Calculated properties

With BEEF-vdW, we obtain for Ni₃Co₅Ru₂ in P3m1, No. 156 a net magnetization of 0.91 μB per atom.
With PBEsol, we obtain for SnNiCu₂O₄ in P2/m, No. 10 (spiral order, spins rotating in 90° steps) a net magnetization of 0.00 μB per atom.
Calculations on HgFeO in C2/m, No. 12 (moments aligned ferromagnetically) with PBEsol yield a net magnetization of 0.98 μB per atom.
Calculations on HfTiNaTe₄ in Cm, No. 8 (cell parameters taken from NaCrHfTe₄) with LDA yield a net magnetization of 0.09 μB per atom.